Computed values

Formula & Symmetry & Theory & Formation enthalpy [eV/atom] \\
\hline
BaHfN$_{2}$ & P4/nmm, no. 129 & vdW-DF-cx & -1.81 \\